Computed values

Compound & Functional & Remark & Result \\
\hline
YNi$_{3}$ on a GaN (0001) substrate & r²SCAN with HSE06 band edges & this method failed its lab check & Schottky barrier Φ$_{n}$ 1.52 eV; Schottky barrier Φ$_{p}$ 1.63 eV \\
ScPt on 3C-SiC(110) & r²SCAN with HSE06 band edges & this method failed its lab check & Schottky barrier Φ$_{n}$ 0.97 eV; Schottky barrier Φ$_{p}$ 1.25 eV \\
graphite–monolayer InSe interface & r²SCAN+rVV10 with HSE06 band edges & this method failed a lab check: a barrier's change between two contacts, against spectra & Schottky barrier Φ$_{n}$ 0.391 eV; Schottky barrier Φ$_{p}$ 2.021 eV \\
P63/mmc Tc(0001) on F-43m VFeSb(110) & r²SCAN+rVV10 with HSE06 band edges & this method failed a lab check: a barrier's change between two metals on one substrate & Schottky barrier Φ$_{n}$ 0.57 eV; Schottky barrier Φ$_{p}$ 0.87 eV \\
Pm-3m PdCu$_{3}$ (110) deposited on F-43m CdS (110) & r²SCAN+rVV10 with HSE06 band edges & this method failed a lab check: a barrier's change between two metals on one substrate & Schottky barrier Φ$_{n}$ 0.47 eV; Schottky barrier Φ$_{p}$ 1.64 eV \\
Be(0001) on ZrO2(110) (polar orthorhombic hafnia structure) & r²SCAN+rVV10 with HSE06 band edges & - & Schottky barrier Φ$_{n}$ 1.78 eV \\
4H-SiC/a-Zr$_{0.9}$Ti$_{0.1}$O$_{2}$ interface & r²SCAN with hybrid band edges & a learned potential made the glass; this method failed a lab check: barrier for electrons & conduction band offset (Zr$_{0.9}$Ti$_{0.1}$O$_{2}$ minus 4H-SiC) 0.356 eV \\
RuB$_{2}$ on an AlGaN$_{2}$ (10-10) substrate & r²SCAN with HSE06 band edges & this method failed its lab check & Schottky barrier Φ$_{n}$ 1.37 eV; Schottky barrier Φ$_{p}$ 2.81 eV \\